one Ni atom on free-standing pristine graphene, at 2% biaxial tension was studied in HSE06+rVV10 on r2SCAN+rVV10 geometries (remark: the same calculation in r2SCAN+rVV10 missed its lab check), where its binding energy (at its deepest site, against the free atom, positive if bound) equals 0.79 eV and its energy relative to the free atom (at the transition state for passing through) equals 6.44 eV.